Computed values

rev-vdW-DF2 run on Ti(N(CH₃)₂)3 adsorbed on a (110)-oriented, aluminum-terminated Al₃Ti substrate (remark: this method missed its lab check) finished: formation energy taking Ti(s), CH₄(g), NH₃(g) and H₂(g) as the reference states = 2.16 eV
r2SCAN+rVV10 run on pyridine adsorbed on Si(111), with one CH3 on each top Si atom, coverage 0.87 per nm², intact finished: energy cost of deforming the surface to its adsorbed geometry = 0.00 eV, energy cost of distorting the adsorbate from its free geometry to its adsorbed geometry = 0.00 eV, interaction energy between the deformed adsorbate and the deformed surface = -0.34 eV, nonlocal dispersion contribution to the adsorption energy = -0.23 eV
PBEsol ΔSCF on r2SCAN+rVV10 geometries run on amorphous SiO₂ bearing 4.1 silicon-bound CH₃ groups per square nanometer, C atom (in a molecule with no bond to the surface; bonded to N and 2 C; C-N 1.38 Å, C-C 1.40 to 1.41 Å) of intact adsorbed benzotriazole, coverage 0.69 per nm² (remark: its lab check passed, but had no case like this; one small patch, and a learned potential made the glass) finished: C 1s binding energy (referenced to the vacuum level of the adsorbate-free surface, calibrated to one measured line) = 290.03 eV
r2SCAN ΔSCF run on sandwich of m-phase HfO₂(010) between tungsten (110) slabs (oxygen content raised by 5.6 atoms per nm²), W atom (bonded to 2 O at 2.13 to 2.17 Å and 8 W at 2.63 to 3.25 Å; in the electrode's outer plane) in a stack (remark: atoms' shifts narrowly missed their lab check; one small model of the interface) finished: binding energy of the tungsten 4f7/2 core level from the Fermi energy, calibrated using one experimental line = 31.56 eV, W 4f chemical shift from the mean binding energy in the electrode interior = 0.47 eV